| compound | space group | functional | remark | energy per atom referenced to the R3m structure [meV per atom] |
|---|---|---|---|---|
| 3C-SiC | F-43m | PBE+D3 | doubtful: it includes the strain energy of another functional's geometry | -0.38 |